Computed values

formula  functional  remark  result
P-3m1 MgCl2(0001) on P21/m ZrSe3(001)  r²SCAN+rVV10  -  work of separation 0.206 J m⁻²; shortest distance across the interface 3.58 Å; interfacial dipole -0.000557 eV
Fm-3m RbCl(100)/I4/mmm Ca4As2O(001) interface  r²SCAN+rVV10  -  work of separation 0.711 J m⁻²; shortest distance across the interface 2.84 Å; interfacial dipole -1.40 eV
CoNiSe4 (2L)  r²SCAN+rVV10  this method failed a lab check: work of separation  work of separation 0.653 J m⁻²
C2/c BiVO4(010)/P43212 ZnP2(001) interface  r²SCAN+rVV10  -  work of separation 0.858 J m⁻²; shortest distance across the interface 2.01 Å; interfacial dipole 0.591 eV
Pna21 MgSiN2(010)/R-3c Ga2O3(01-12) interface  r²SCAN+rVV10  -  work of separation 3.47 J m⁻²; shortest distance across the interface 1.68 Å; interfacial dipole -0.710 eV
Fm-3m Ir(111)/Fm-3m CoSi2(111) interface, lattice match 3  r²SCAN+rVV10  -  work of separation 4.65 J m⁻²; shortest distance across the interface 2.27 Å; ΔΦ (Ir relative to CoSi2) 0.294 eV
P42/mnm TiO2(100)/Fm-3m BaS(100) interface  r²SCAN+rVV10  -  work of separation 0.581 J m⁻²; shortest distance across the interface 2.65 Å; interfacial dipole 0.998 eV
Fm-3m LiF(100) on R-3m SrCN2(01-12)  r²SCAN+rVV10  -  work of separation 0.362 J m⁻²; shortest distance across the interface 2.14 Å; interfacial dipole -0.150 eV
F-43m AlP(110) on Fm-3m Li2S(110)  r²SCAN+rVV10  -  work of separation 1.52 J m⁻²; shortest distance across the interface 2.37 Å; interfacial dipole 1.73 eV
Fm-3m Pt(110)/Pm-3m CoGa(110) interface  r²SCAN+rVV10  -  work of separation 4.13 J m⁻²; shortest distance across the interface 2.56 Å; ΔΦ (Pt relative to CoGa) 0.392 eV
F-43m CdS(100) on I-4 Cu2ZnSnSe4(100)  r²SCAN+rVV10  -  work of separation 1.80 J m⁻²; shortest distance across the interface 2.24 Å; interfacial dipole 0.599 eV
X1 oxyorthosilicate-structured La2SiO5(−101)/Cr(110) interface  r²SCAN+rVV10  this method failed a lab check: a work of adhesion's change between two substrates  work of separation 1.50 J m⁻²; work of adhesion (capped at twice the metal surface energy) 1.50 J m⁻²; angle of contact 121 degrees